Relaxed structures from a DFT study of Bi at the Σ9 (111)/(-1-15)[1-10] asymmetric tilt grain boundary in fcc Cu

They can include metastable forms and reference structures, such as a clean host or a free molecule. Learned potentials proposed many of the starting structures, and made any amorphous part.

A periodic cell (BiCu215), relaxed in r2SCAN with the first 36 atoms held:
216
Lattice="7.5851 0 0 0 13.1378 0 0 6.1468 25.0538" pbc="T T T"
Cu 1.896 10.55 0.314
Cu 4.425 10.55 0.314
Cu 6.953 10.55 0.314
Cu 0.632 3.901 0.611
Cu 3.16 3.901 0.611
Cu 5.689 3.901 0.611
Cu 0.632 8.397 0.719
Cu 3.16 8.397 0.719
Cu 5.689 8.397 0.719
Cu 0.632 12.744 0.746
Cu 3.16 12.744 0.746
Cu 5.689 12.744 0.746
Cu 1.896 1.789 0.836
Cu 4.425 1.789 0.836
Cu 6.953 1.789 0.836
Cu 1.896 6.117 0.781
Cu 4.425 6.117 0.781
Cu 6.953 6.117 0.781
Cu 0.632 15.671 23.063
Cu 3.16 15.671 23.063
Cu 5.689 15.671 23.063
Cu 1.896 9.427 23.231
Cu 4.425 9.427 23.231
Cu 6.953 9.427 23.231
Cu 0.632 18.055 23.549
Cu 3.16 18.055 23.549
Cu 5.689 18.055 23.549
Cu 0.632 11.553 23.761
Cu 3.16 11.553 23.761
Cu 5.689 11.553 23.761
Cu 0.632 7.413 23.896
Cu 3.16 7.413 23.896
Cu 5.689 7.413 23.896
Cu 1.896 13.727 23.872
Cu 4.425 13.727 23.872
Cu 6.953 13.727 23.872
Cu 0.636 9.915 2.614
Cu 3.164 9.916 2.616
Cu 5.693 9.916 2.616
Cu 4.429 7.685 2.749
Cu 6.957 7.684 2.75
Cu 1.9 12.042 2.747
Cu 6.956 12.042 2.747
Cu 0.635 1.088 2.832
Cu 3.164 1.089 2.835
Cu 5.692 1.09 2.836
Cu 1.903 3.303 2.776
Cu 4.43 3.303 2.778
Cu 6.959 3.303 2.777
Cu 0.636 5.456 2.79
Cu 3.165 5.457 2.789
Cu 5.694 5.457 2.79
Cu 1.899 7.684 2.75
Cu 4.427 12.044 2.75
Cu 1.905 9.177 4.738
Cu 4.435 9.18 4.739
Cu 6.964 9.177 4.739
Cu 0.644 2.578 4.845
Cu 1.908 4.763 4.844
Cu 4.434 4.766 4.843
Cu 6.962 4.763 4.844
Cu 0.641 6.968 4.788
Cu 3.17 6.972 4.786
Cu 5.699 6.972 4.787
Cu 0.64 11.333 4.786
Cu 3.169 11.338 4.793
Cu 5.697 11.338 4.792
Cu 1.906 13.519 4.847
Cu 6.962 13.52 4.847
Cu 3.173 2.58 4.852
Cu 5.699 2.58 4.853
Cu 4.434 13.524 4.855
Cu 1.912 6.263 6.835
Cu 4.437 6.271 6.831
Cu 6.963 6.263 6.836
Cu 0.644 8.447 6.821
Cu 3.173 8.454 6.819
Cu 5.702 8.454 6.819
Cu 1.913 1.859 6.911
Cu 4.439 1.866 6.929
Cu 6.967 1.858 6.91
Cu 0.647 4.044 6.895
Cu 3.186 4.045 6.905
Cu 5.693 4.046 6.905
Cu 1.908 10.616 6.856
Cu 4.437 10.623 6.861
Cu 6.966 10.616 6.856
Cu 0.646 12.801 6.864
Cu 3.174 12.815 6.878
Cu 5.703 12.814 6.877
Cu 0.648 5.564 8.85
Cu 3.195 5.562 8.856
Cu 5.686 5.561 8.857
Cu 1.916 7.749 8.893
Cu 6.966 7.749 8.893
Cu 4.441 7.758 8.888
Cu 0.649 9.876 8.943
Cu 3.177 9.885 8.941
Cu 5.705 9.885 8.941
Cu 1.918 12.089 8.887
Cu 4.444 12.106 8.895
Cu 6.971 12.089 8.887
Cu 0.653 14.264 8.945
Cu 1.943 3.334 8.953
Cu 6.95 3.333 8.953
Cu 3.181 14.298 8.986
Cu 5.711 14.295 8.985
Cu 4.447 3.298 9.054
Cu 1.959 4.949 10.844
Cu 6.921 4.946 10.845
Cu 4.439 4.836 10.905
Cu 0.648 7.101 10.924
Cu 3.19 7.091 10.925
Cu 5.694 7.093 10.925
Cu 0.653 11.369 10.89
Cu 3.191 11.363 10.893
Cu 5.699 11.363 10.893
Cu 1.964 13.48 10.999
Cu 6.927 13.48 10.999
Cu 4.448 13.558 11
Cu 1.918 9.275 11.157
Cu 4.444 9.268 11.156
Cu 6.973 9.277 11.158
Cu 3.27 15.788 11.435
Bi 0.651 15.843 11.501
Cu 5.616 15.803 11.47
Cu 0.643 5.509 12.86
Cu 3.168 5.49 12.862
Cu 5.7 5.487 12.861
Cu 1.914 11.819 12.908
Cu 4.442 11.841 12.901
Cu 6.97 11.818 12.908
Cu 1.911 7.683 13.015
Cu 4.436 7.684 13.021
Cu 6.958 7.682 13.016
Cu 1.974 14.294 13.349
Cu 4.443 14.341 13.278
Cu 6.913 14.292 13.35
Cu 0.648 9.802 13.576
Cu 3.18 9.812 13.581
Cu 5.701 9.813 13.583
Cu 4.436 3.586 13.811
Cu 1.931 3.628 13.958
Cu 6.942 3.626 13.955
Cu 0.649 12.691 14.777
Cu 3.188 12.686 14.785
Cu 5.695 12.686 14.786
Cu 1.906 6.05 14.865
Cu 4.434 6.039 14.857
Cu 6.961 6.049 14.864
Cu 1.914 8.447 15.33
Cu 4.442 8.44 15.332
Cu 6.971 8.446 15.331
Cu 0.647 15.09 15.354
Cu 3.191 15.093 15.363
Cu 5.687 15.093 15.361
Cu 1.908 10.834 15.78
Cu 4.436 10.827 15.787
Cu 6.966 10.833 15.78
Cu 3.179 4.314 16.043
Cu 5.687 4.312 16.042
Cu 0.64 4.32 16.054
Cu 0.643 6.836 16.837
Cu 3.173 6.831 16.834
Cu 5.699 6.83 16.834
Cu 1.909 13.393 16.768
Cu 4.437 13.393 16.779
Cu 6.965 13.394 16.769
Cu 0.644 9.232 17.364
Cu 3.171 9.228 17.365
Cu 5.701 9.227 17.365
Cu 1.907 15.797 17.423
Cu 4.434 15.798 17.434
Cu 6.96 15.798 17.423
Cu 0.639 11.606 17.91
Cu 3.166 11.604 17.912
Cu 5.696 11.604 17.911
Cu 1.904 5.1 18.071
Cu 4.432 5.098 18.073
Cu 6.958 5.099 18.071
Cu 0.64 14.131 18.805
Cu 3.167 14.131 18.811
Cu 5.699 14.131 18.811
Cu 1.906 7.588 18.886
Cu 4.434 7.586 18.885
Cu 6.962 7.588 18.886
Cu 1.9 9.958 19.43
Cu 4.428 9.958 19.428
Cu 6.957 9.959 19.429
Cu 0.638 16.564 19.45
Cu 3.165 16.564 19.454
Cu 5.696 16.565 19.454
Cu 4.428 12.355 19.949
Cu 6.957 12.355 19.95
Cu 1.899 12.354 19.95
Cu 0.635 5.829 20.089
Cu 3.164 5.83 20.09
Cu 5.692 5.831 20.09
Cu 1.902 14.933 20.861
Cu 4.431 14.934 20.861
Cu 6.961 14.933 20.86
Cu 0.637 8.363 21.022
Cu 3.165 8.363 21.021
Cu 5.693 8.364 21.022
Cu 0.629 10.748 21.459
Cu 3.158 10.749 21.459
Cu 5.685 10.749 21.458
Cu 1.897 17.271 21.521
Cu 4.426 17.273 21.523
Cu 6.954 17.271 21.522
Cu 0.637 13.146 21.899
Cu 3.166 13.147 21.899
Cu 5.694 13.147 21.898
Cu 1.897 6.525 22.061
Cu 4.425 6.526 22.061
Cu 6.953 6.526 22.061

A periodic cell (BiCu215), relaxed in r2SCAN with the first 36 atoms held:
216
Lattice="7.5851 0 0 0 13.1378 0 0 6.1468 25.0538" pbc="T T T"
Cu 1.896 10.55 0.314
Cu 4.425 10.55 0.314
Cu 6.953 10.55 0.314
Cu 0.632 3.901 0.611
Cu 3.16 3.901 0.611
Cu 5.689 3.901 0.611
Cu 0.632 8.397 0.719
Cu 3.16 8.397 0.719
Cu 5.689 8.397 0.719
Cu 0.632 12.744 0.746
Cu 3.16 12.744 0.746
Cu 5.689 12.744 0.746
Cu 1.896 1.789 0.836
Cu 4.425 1.789 0.836
Cu 6.953 1.789 0.836
Cu 1.896 6.117 0.781
Cu 4.425 6.117 0.781
Cu 6.953 6.117 0.781
Cu 0.632 15.671 23.063
Cu 3.16 15.671 23.063
Cu 5.689 15.671 23.063
Cu 1.896 9.427 23.231
Cu 4.425 9.427 23.231
Cu 6.953 9.427 23.231
Cu 0.632 18.055 23.549
Cu 3.16 18.055 23.549
Cu 5.689 18.055 23.549
Cu 0.632 11.553 23.761
Cu 3.16 11.553 23.761
Cu 5.689 11.553 23.761
Cu 0.632 7.413 23.896
Cu 3.16 7.413 23.896
Cu 5.689 7.413 23.896
Cu 1.896 13.727 23.872
Cu 4.425 13.727 23.872
Cu 6.953 13.727 23.872
Cu 0.635 9.9 2.612
Cu 3.164 9.9 2.612
Cu 5.692 9.899 2.613
Cu 1.899 12.029 2.73
Cu 4.428 12.029 2.73
Cu 6.956 12.029 2.73
Cu 0.636 1.082 2.825
Cu 3.164 1.081 2.825
Cu 5.692 1.081 2.826
Cu 1.902 3.295 2.78
Cu 4.431 3.296 2.78
Cu 6.959 3.295 2.78
Cu 0.636 5.441 2.799
Cu 3.164 5.442 2.8
Cu 5.693 5.442 2.801
Cu 1.9 7.664 2.753
Cu 4.428 7.664 2.753
Cu 6.956 7.665 2.753
Cu 1.905 9.151 4.727
Cu 4.433 9.15 4.728
Cu 6.962 9.15 4.728
Cu 0.642 2.564 4.849
Cu 3.17 2.565 4.847
Cu 5.699 2.565 4.847
Cu 0.641 6.937 4.801
Cu 3.169 6.937 4.804
Cu 5.698 6.937 4.804
Cu 0.64 11.317 4.761
Cu 3.169 11.317 4.761
Cu 5.697 11.318 4.762
Cu 1.904 13.504 4.824
Cu 4.433 13.504 4.825
Cu 6.961 13.504 4.824
Cu 1.904 4.736 4.871
Cu 4.433 4.738 4.872
Cu 6.962 4.736 4.871
Cu 0.641 8.414 6.803
Cu 3.17 8.415 6.806
Cu 5.698 8.415 6.806
Cu 1.907 10.594 6.812
Cu 4.433 10.595 6.812
Cu 6.961 10.595 6.813
Cu 0.642 12.785 6.832
Cu 3.171 12.788 6.832
Cu 5.7 12.789 6.832
Cu 1.91 1.838 6.896
Cu 4.436 1.84 6.894
Cu 6.962 1.839 6.896
Cu 1.904 6.212 6.871
Cu 4.433 6.217 6.875
Cu 6.963 6.212 6.87
Cu 0.641 3.996 6.955
Cu 3.169 4 6.953
Cu 5.699 3.999 6.952
Cu 1.916 12.088 8.838
Cu 4.441 12.086 8.837
Cu 6.965 12.089 8.839
Cu 0.646 5.481 8.922
Cu 3.175 5.487 8.919
Cu 5.702 5.486 8.919
Cu 1.911 7.701 8.872
Cu 4.438 7.715 8.884
Cu 6.966 7.701 8.871
Cu 0.646 9.874 8.868
Cu 3.183 9.869 8.875
Cu 5.694 9.869 8.876
Cu 0.648 14.265 8.907
Cu 3.184 14.266 8.922
Cu 5.697 14.266 8.922
Cu 1.913 3.244 9.088
Cu 4.44 3.249 9.074
Cu 6.966 3.244 9.088
Cu 0.654 11.401 10.816
Cu 3.181 11.37 10.821
Cu 5.71 11.37 10.822
Cu 4.439 4.766 10.95
Cu 0.649 7.021 10.913
Cu 3.195 7.017 10.908
Cu 5.691 7.015 10.907
Cu 1.911 13.642 10.91
Cu 4.443 13.582 10.941
Cu 6.974 13.644 10.911
Cu 1.914 4.78 10.957
Cu 6.965 4.779 10.958
Cu 1.941 9.2 10.955
Cu 6.953 9.198 10.954
Cu 4.446 9.254 11.108
Cu 0.648 15.813 11.443
Cu 3.182 15.787 11.441
Cu 5.698 15.79 11.443
Cu 4.445 11.909 12.818
Cu 1.982 12.096 12.765
Cu 6.908 12.1 12.765
Cu 0.643 5.537 12.878
Cu 3.185 5.516 12.879
Cu 5.686 5.516 12.879
Cu 1.98 7.662 12.973
Cu 4.439 7.731 13.015
Cu 6.897 7.661 12.974
Cu 1.916 14.447 13.23
Cu 4.444 14.36 13.228
Cu 6.976 14.45 13.231
Bi 0.647 9.94 13.482
Cu 3.261 9.909 13.619
Cu 5.621 9.909 13.62
Cu 1.904 3.644 13.796
Cu 4.435 3.594 13.762
Cu 6.966 3.647 13.8
Cu 3.184 12.723 14.738
Cu 5.702 12.721 14.737
Cu 0.651 12.768 14.726
Cu 1.904 6.089 14.869
Cu 4.433 6.092 14.87
Cu 6.959 6.087 14.871
Cu 0.65 15.136 15.305
Cu 3.18 15.114 15.296
Cu 5.703 15.114 15.296
Cu 1.964 8.465 15.398
Cu 4.441 8.485 15.356
Cu 6.918 8.463 15.399
Cu 4.442 10.885 15.831
Cu 1.932 10.927 15.924
Cu 6.95 10.925 15.924
Cu 0.641 4.33 15.992
Cu 3.173 4.319 15.978
Cu 5.694 4.32 15.98
Cu 1.913 13.415 16.74
Cu 4.441 13.409 16.739
Cu 6.969 13.413 16.74
Cu 0.644 6.855 16.848
Cu 3.178 6.847 16.857
Cu 5.693 6.848 16.858
Cu 0.645 9.259 17.394
Cu 3.184 9.259 17.408
Cu 5.692 9.259 17.408
Cu 1.909 15.812 17.385
Cu 4.436 15.807 17.383
Cu 6.963 15.812 17.385
Cu 1.905 5.098 18.042
Cu 4.431 5.091 18.042
Cu 6.96 5.098 18.041
Cu 3.18 11.65 17.962
Cu 5.69 11.649 17.962
Cu 0.643 11.654 17.97
Cu 3.171 14.147 18.785
Cu 5.701 14.147 18.785
Cu 0.643 14.15 18.786
Cu 1.905 7.602 18.903
Cu 4.433 7.603 18.909
Cu 6.963 7.603 18.903
Cu 0.639 16.569 19.43
Cu 3.167 16.567 19.431
Cu 5.696 16.567 19.431
Cu 1.902 9.978 19.454
Cu 4.431 9.979 19.462
Cu 6.959 9.978 19.453
Cu 1.903 12.389 19.974
Cu 4.431 12.388 19.977
Cu 6.958 12.388 19.974
Cu 0.636 5.828 20.073
Cu 3.164 5.827 20.073
Cu 5.692 5.827 20.073
Cu 1.904 14.941 20.847
Cu 4.432 14.939 20.846
Cu 6.961 14.942 20.848
Cu 0.637 8.373 21.038
Cu 3.164 8.374 21.042
Cu 5.694 8.373 21.041
Cu 0.631 10.765 21.468
Cu 3.158 10.765 21.469
Cu 5.689 10.764 21.469
Cu 1.897 17.272 21.513
Cu 4.426 17.271 21.512
Cu 6.954 17.273 21.512
Cu 0.637 13.166 21.911
Cu 3.166 13.166 21.911
Cu 5.694 13.166 21.912
Cu 1.897 6.522 22.054
Cu 4.425 6.522 22.054
Cu 6.954 6.522 22.054

A periodic cell (BiCu215), relaxed in r2SCAN with the first 36 atoms held:
216
Lattice="7.5851 0 0 0 13.1378 0 0 6.1468 25.0538" pbc="T T T"
Cu 1.896 10.55 0.314
Cu 4.425 10.55 0.314
Cu 6.953 10.55 0.314
Cu 0.632 3.901 0.611
Cu 3.16 3.901 0.611
Cu 5.689 3.901 0.611
Cu 0.632 8.397 0.719
Cu 3.16 8.397 0.719
Cu 5.689 8.397 0.719
Cu 0.632 12.744 0.746
Cu 3.16 12.744 0.746
Cu 5.689 12.744 0.746
Cu 1.896 1.789 0.836
Cu 4.425 1.789 0.836
Cu 6.953 1.789 0.836
Cu 1.896 6.117 0.781
Cu 4.425 6.117 0.781
Cu 6.953 6.117 0.781
Cu 0.632 15.671 23.063
Cu 3.16 15.671 23.063
Cu 5.689 15.671 23.063
Cu 1.896 9.427 23.231
Cu 4.425 9.427 23.231
Cu 6.953 9.427 23.231
Cu 0.632 18.055 23.549
Cu 3.16 18.055 23.549
Cu 5.689 18.055 23.549
Cu 0.632 11.553 23.761
Cu 3.16 11.553 23.761
Cu 5.689 11.553 23.761
Cu 0.632 7.413 23.896
Cu 3.16 7.413 23.896
Cu 5.689 7.413 23.896
Cu 1.896 13.727 23.872
Cu 4.425 13.727 23.872
Cu 6.953 13.727 23.872
Cu 0.636 9.911 2.61
Cu 3.164 9.911 2.61
Cu 5.693 9.911 2.611
Cu 1.899 12.04 2.734
Cu 4.428 12.04 2.735
Cu 6.956 12.04 2.736
Cu 0.635 1.093 2.826
Cu 3.164 1.092 2.825
Cu 5.692 1.093 2.826
Cu 1.901 3.305 2.777
Cu 4.429 3.306 2.777
Cu 6.958 3.305 2.778
Cu 0.635 5.454 2.798
Cu 3.164 5.454 2.798
Cu 5.692 5.454 2.799
Cu 1.9 7.675 2.753
Cu 4.429 7.675 2.754
Cu 6.957 7.675 2.754
Cu 1.905 9.167 4.728
Cu 4.434 9.169 4.729
Cu 6.963 9.17 4.729
Cu 0.641 2.583 4.846
Cu 3.171 2.583 4.845
Cu 5.698 2.585 4.847
Cu 0.641 6.956 4.804
Cu 3.169 6.956 4.804
Cu 5.698 6.958 4.805
Cu 0.64 11.333 4.767
Cu 3.169 11.333 4.767
Cu 5.697 11.335 4.77
Cu 1.905 13.523 4.823
Cu 4.434 13.524 4.826
Cu 6.961 13.525 4.826
Cu 1.905 4.759 4.861
Cu 4.434 4.76 4.864
Cu 6.961 4.76 4.864
Cu 0.641 8.437 6.81
Cu 3.172 8.437 6.81
Cu 5.7 8.442 6.81
Cu 1.906 10.606 6.819
Cu 4.435 10.613 6.825
Cu 6.963 10.613 6.825
Cu 0.643 12.812 6.83
Cu 3.172 12.812 6.83
Cu 5.699 12.818 6.836
Cu 1.907 1.863 6.893
Cu 4.438 1.865 6.9
Cu 6.962 1.865 6.899
Cu 0.64 4.037 6.932
Cu 3.173 4.037 6.931
Cu 5.698 4.038 6.939
Cu 1.906 6.24 6.872
Cu 4.436 6.245 6.873
Cu 6.961 6.245 6.874
Cu 1.913 12.088 8.816
Cu 4.444 12.107 8.83
Cu 6.966 12.106 8.829
Cu 0.637 5.536 8.923
Cu 3.185 5.535 8.922
Cu 5.704 5.532 8.934
Cu 1.912 7.74 8.88
Cu 4.448 7.744 8.887
Cu 6.963 7.744 8.888
Cu 0.646 9.875 8.901
Cu 3.178 9.875 8.901
Cu 5.705 9.885 8.904
Cu 0.645 14.287 8.926
Cu 3.179 14.288 8.927
Cu 1.912 3.306 9.011
Cu 4.448 3.302 9.034
Cu 6.96 3.302 9.032
Cu 5.704 14.299 8.95
Cu 0.638 11.396 10.801
Cu 3.192 11.397 10.802
Cu 5.706 11.4 10.819
Cu 1.914 4.839 10.917
Cu 0.65 7.127 10.91
Cu 3.177 7.126 10.909
Cu 5.707 7.088 10.933
Cu 1.912 13.515 10.897
Cu 4.451 13.555 10.947
Cu 6.961 13.553 10.945
Cu 4.441 4.779 10.967
Cu 6.968 4.779 10.967
Cu 1.916 9.326 11.122
Cu 4.448 9.305 11.115
Cu 6.967 9.307 11.117
Cu 0.628 15.685 11.135
Cu 3.201 15.687 11.142
Cu 5.707 15.759 11.4
Cu 0.595 5.732 12.849
Cu 3.22 5.731 12.85
Cu 1.913 11.747 12.799
Cu 4.439 11.868 12.813
Cu 6.974 11.866 12.812
Cu 5.699 5.629 12.871
Cu 1.909 7.838 13.033
Cu 4.454 7.83 13.038
Cu 6.95 7.831 13.04
Cu 1.929 14.108 13.186
Cu 4.462 14.381 13.215
Cu 6.972 14.374 13.213
Bi 1.9 3.525 13.496
Cu 0.634 9.91 13.719
Cu 3.193 9.91 13.717
Cu 5.705 9.935 13.689
Cu 4.516 3.674 13.797
Cu 6.872 3.668 13.79
Cu 0.645 12.645 14.712
Cu 3.185 12.644 14.714
Cu 5.708 12.697 14.703
Cu 1.907 6.143 14.891
Cu 4.441 6.107 14.888
Cu 6.956 6.104 14.887
Cu 0.614 15.038 15.335
Cu 3.212 15.04 15.331
Cu 5.706 15.102 15.293
Cu 1.917 8.495 15.385
Cu 4.45 8.485 15.383
Cu 6.967 8.485 15.384
Cu 1.911 10.868 15.862
Cu 4.448 10.875 15.853
Cu 6.96 10.877 15.855
Cu 0.624 4.329 16.035
Cu 3.187 4.331 16.036
Cu 5.698 4.322 16.01
Cu 1.911 13.372 16.722
Cu 4.446 13.376 16.728
Cu 6.96 13.376 16.729
Cu 0.643 6.849 16.869
Cu 5.702 6.849 16.872
Cu 3.176 6.851 16.869
Cu 0.645 9.245 17.411
Cu 3.177 9.246 17.411
Cu 5.703 9.245 17.412
Cu 1.907 15.79 17.383
Cu 4.439 15.792 17.391
Cu 6.959 15.792 17.391
Cu 0.641 11.629 17.951
Cu 3.171 11.628 17.951
Cu 5.698 11.626 17.956
Cu 1.905 5.091 18.054
Cu 4.437 5.093 18.064
Cu 6.957 5.092 18.064
Cu 0.643 14.129 18.775
Cu 3.17 14.128 18.774
Cu 5.698 14.129 18.779
Cu 1.907 7.596 18.918
Cu 4.435 7.595 18.92
Cu 6.965 7.595 18.92
Cu 0.639 16.555 19.43
Cu 3.167 16.555 19.43
Cu 5.695 16.554 19.433
Cu 1.904 9.972 19.459
Cu 4.431 9.97 19.461
Cu 6.961 9.97 19.461
Cu 1.902 12.379 19.969
Cu 4.43 12.378 19.971
Cu 6.959 12.378 19.97
Cu 0.638 5.817 20.082
Cu 3.163 5.817 20.082
Cu 5.693 5.818 20.086
Cu 1.903 14.93 20.838
Cu 4.43 14.931 20.841
Cu 6.961 14.931 20.841
Cu 0.639 8.372 21.05
Cu 3.167 8.371 21.049
Cu 5.696 8.37 21.048
Cu 0.632 10.763 21.469
Cu 3.161 10.762 21.469
Cu 5.689 10.762 21.469
Cu 1.897 17.263 21.514
Cu 4.425 17.263 21.515
Cu 6.954 17.263 21.515
Cu 0.637 13.162 21.909
Cu 3.165 13.161 21.91
Cu 5.694 13.162 21.909
Cu 1.897 6.517 22.057
Cu 4.425 6.517 22.057
Cu 6.955 6.518 22.057

A periodic cell (BiCu215), relaxed in r2SCAN with the first 36 atoms held:
216
Lattice="7.5851 0 0 0 13.1378 0 0 6.1468 25.0538" pbc="T T T"
Cu 1.896 10.55 0.314
Cu 4.425 10.55 0.314
Cu 6.953 10.55 0.314
Cu 0.632 3.901 0.611
Cu 3.16 3.901 0.611
Cu 5.689 3.901 0.611
Cu 0.632 8.397 0.719
Cu 3.16 8.397 0.719
Cu 5.689 8.397 0.719
Cu 0.632 12.744 0.746
Cu 3.16 12.744 0.746
Cu 5.689 12.744 0.746
Cu 1.896 1.789 0.836
Cu 4.425 1.789 0.836
Cu 6.953 1.789 0.836
Cu 1.896 6.117 0.781
Cu 4.425 6.117 0.781
Cu 6.953 6.117 0.781
Cu 0.632 15.671 23.063
Cu 3.16 15.671 23.063
Cu 5.689 15.671 23.063
Cu 1.896 9.427 23.231
Cu 4.425 9.427 23.231
Cu 6.953 9.427 23.231
Cu 0.632 18.055 23.549
Cu 3.16 18.055 23.549
Cu 5.689 18.055 23.549
Cu 0.632 11.553 23.761
Cu 3.16 11.553 23.761
Cu 5.689 11.553 23.761
Cu 0.632 7.413 23.896
Cu 3.16 7.413 23.896
Cu 5.689 7.413 23.896
Cu 1.896 13.727 23.872
Cu 4.425 13.727 23.872
Cu 6.953 13.727 23.872
Cu 0.636 9.903 2.609
Cu 3.165 9.903 2.609
Cu 5.692 9.902 2.61
Cu 1.899 12.035 2.72
Cu 4.428 12.036 2.72
Cu 6.956 12.036 2.72
Cu 0.636 1.096 2.817
Cu 3.163 1.096 2.817
Cu 5.692 1.097 2.817
Cu 1.901 3.305 2.782
Cu 4.43 3.306 2.785
Cu 6.958 3.306 2.785
Cu 0.635 5.449 2.81
Cu 3.164 5.449 2.81
Cu 5.692 5.451 2.814
Cu 1.9 7.666 2.756
Cu 4.429 7.667 2.759
Cu 6.956 7.667 2.759
Cu 1.905 9.156 4.725
Cu 4.434 9.156 4.73
Cu 6.961 9.156 4.731
Cu 0.64 11.327 4.742
Cu 3.168 11.327 4.742
Cu 5.697 11.329 4.739
Cu 0.64 6.945 4.817
Cu 3.169 6.944 4.818
Cu 5.697 6.947 4.825
Cu 1.904 13.525 4.8
Cu 4.432 13.527 4.796
Cu 6.962 13.528 4.797
Cu 0.642 2.581 4.855
Cu 3.168 2.582 4.854
Cu 5.698 2.584 4.857
Cu 1.904 4.745 4.884
Cu 6.96 4.75 4.894
Cu 4.432 4.75 4.894
Cu 0.641 8.426 6.817
Cu 3.173 8.427 6.817
Cu 5.7 8.432 6.83
Cu 1.907 10.611 6.788
Cu 4.443 10.615 6.784
Cu 6.957 10.617 6.784
Cu 0.642 12.819 6.783
Cu 3.173 12.818 6.783
Cu 5.701 12.827 6.775
Cu 1.908 1.857 6.904
Cu 4.435 1.863 6.901
Cu 6.966 1.864 6.901
Cu 1.907 6.217 6.885
Cu 4.436 6.234 6.906
Cu 6.963 6.233 6.906
Cu 0.644 4.015 6.981
Cu 3.17 4.015 6.981
Cu 5.699 4.022 6.99
Cu 0.621 9.92 8.833
Cu 3.204 9.921 8.83
Cu 1.912 12.138 8.76
Cu 4.456 12.142 8.754
Cu 6.953 12.14 8.756
Cu 1.912 7.702 8.875
Cu 4.441 7.742 8.922
Cu 6.967 7.74 8.923
Cu 5.705 9.91 8.878
Cu 0.643 14.284 8.921
Cu 3.178 14.283 8.922
Cu 5.704 14.298 8.914
Cu 0.646 5.498 8.957
Cu 3.175 5.498 8.956
Cu 5.703 5.516 8.971
Cu 1.91 3.254 9.125
Cu 4.438 3.265 9.123
Cu 6.968 3.266 9.123
Cu 0.599 11.603 10.728
Cu 3.228 11.606 10.727
Cu 5.706 11.511 10.758
Cu 1.911 13.701 10.943
Cu 4.457 13.693 10.943
Cu 6.955 13.694 10.944
Cu 1.91 4.789 11.002
Cu 4.445 4.785 11.008
Cu 6.958 4.786 11.007
Cu 0.608 6.98 10.966
Cu 3.212 6.98 10.964
Cu 5.703 7.077 10.973
Cu 4.533 9.346 11.1
Cu 6.881 9.349 11.104
Bi 1.917 9.382 11.325
Cu 0.645 15.826 11.527
Cu 3.175 15.823 11.525
Cu 5.702 15.818 11.525
Cu 4.445 11.841 12.786
Cu 6.965 11.839 12.787
Cu 1.912 11.914 12.782
Cu 0.637 5.527 12.943
Cu 3.171 5.531 12.942
Cu 5.697 5.569 12.927
Cu 4.434 7.793 13.058
Cu 6.951 7.791 13.058
Cu 1.897 7.654 13.225
Cu 1.919 14.342 13.255
Cu 4.445 14.321 13.251
Cu 6.977 14.322 13.252
Cu 5.708 9.914 13.718
Cu 1.906 3.584 13.782
Cu 4.44 3.586 13.76
Cu 6.955 3.586 13.762
Cu 0.641 9.977 13.886
Cu 3.189 9.982 13.889
Cu 0.647 12.642 14.708
Cu 3.18 12.643 14.708
Cu 5.706 12.649 14.703
Cu 4.43 6.099 14.91
Cu 6.966 6.099 14.91
Cu 1.905 6.039 14.966
Cu 0.645 15.064 15.291
Cu 3.178 15.064 15.29
Cu 5.704 15.071 15.287
Cu 4.456 8.476 15.412
Cu 6.968 8.476 15.412
Cu 1.92 8.47 15.469
Cu 1.911 10.887 15.931
Cu 4.449 10.879 15.905
Cu 6.956 10.878 15.904
Cu 0.625 4.27 15.97
Cu 3.184 4.27 15.97
Cu 5.696 4.293 15.957
Cu 1.91 13.378 16.717
Cu 4.44 13.376 16.715
Cu 6.964 13.375 16.716
Cu 0.636 6.845 16.902
Cu 3.183 6.844 16.902
Cu 5.701 6.845 16.887
Cu 0.638 9.249 17.446
Cu 3.184 9.249 17.447
Cu 5.704 9.243 17.439
Cu 1.906 15.78 17.37
Cu 4.439 15.779 17.372
Cu 6.957 15.779 17.372
Cu 1.904 5.066 18.021
Cu 4.435 5.067 18.031
Cu 6.956 5.067 18.031
Cu 0.637 11.641 17.978
Cu 3.171 11.642 17.979
Cu 5.697 11.636 17.975
Cu 0.64 14.128 18.768
Cu 3.17 14.127 18.769
Cu 5.698 14.123 18.771
Cu 1.906 7.595 18.934
Cu 4.437 7.593 18.94
Cu 6.96 7.593 18.939
Cu 0.638 16.548 19.417
Cu 3.166 16.547 19.417
Cu 5.694 16.546 19.42
Cu 1.903 9.976 19.477
Cu 4.433 9.974 19.479
Cu 6.957 9.974 19.479
Cu 1.9 12.387 19.983
Cu 4.43 12.385 19.983
Cu 6.957 12.385 19.984
Cu 0.637 5.803 20.065
Cu 3.163 5.802 20.066
Cu 5.692 5.801 20.07
Cu 1.902 14.93 20.834
Cu 4.43 14.93 20.835
Cu 6.959 14.931 20.835
Cu 0.638 8.372 21.06
Cu 3.166 8.372 21.061
Cu 5.694 8.373 21.066
Cu 0.631 10.767 21.476
Cu 3.159 10.767 21.476
Cu 5.688 10.769 21.478
Cu 1.897 17.258 21.509
Cu 4.425 17.259 21.51
Cu 6.954 17.259 21.509
Cu 0.635 13.168 21.915
Cu 3.165 13.168 21.915
Cu 5.693 13.169 21.915
Cu 1.898 6.51 22.049
Cu 4.425 6.51 22.05
Cu 6.955 6.51 22.05
